dehydrated a-SiO<sub>2</sub> surface carrying free OH groups (1.4 per nm²) alongside strained, exposed Si atoms, C atom (bonded to 2 H, O and C; one of 4 alike) of intact adsorbed Si(OEt)4, areal coverage of 0.69 per square nanometer; r²SCAN+rVV10 (remark: one small patch, and a learned potential made the glass; the surface is metastable, as it has a lower form; at best metastable, as a reacted form is lower); bond length d(C-H): 1.09 Å; bond length d(C-O): 1.46 Å; interatomic distance between bonded C atoms: 1.51 Å; z − z(top heavy atom of the adsorbate-free surface): -0.7 Å